Simulation summary

formula, space group, method, magnetic moment per atom [μ_B/atom]
Sc2MnSe2S2, No. 8, r²SCAN, 0.00
ordered In0.75Ga0.25N, No. 121, r²SCAN+rVV10, 0.00
Sc3Rb4O6, No. 189, r²SCAN+rVV10, 0.00
CuPO3, Pnma, r²SCAN+rVV10, 0.00
MnCu3As2, Pmma, r²SCAN, 0.00
Ti20S21, Imm2, r²SCAN+rVV10, 0.00
FeMgO2, No. 51, r²SCAN+U, 0.00
SnIn4Se3S, No. 205, r²SCAN+rVV10, 0.00
InZn2LiTe4, No. 82, HSE06, 0.00
Zn5Cu2Pd, No. 139, r²SCAN, 0.00
TiInB, Cmmm, r²SCAN, 0.00
Be4AgCu3, No. 123, r²SCAN, 0.00
Ru2FrP2, No. 139, r²SCAN, 0.00
AlZn2LiS4, No. 7, r²SCAN+rVV10, 0.00
Pd3Nb, No. 194, PBEsol, 0.00
Ti2O3, No. 71, r²SCAN+U, 0.00